Within PBE0, ferrosilite (FeSiO3) (Pbca, #61) is found to have a bulk modulus B0 of 76 GPa. As measured, it has a bulk modulus of 101 GPa (ferrosilite (orthopyroxene)).
CsCl-type TiFe was studied in revPBE+D3, where its bulk modulus B0 equals 213 GPa.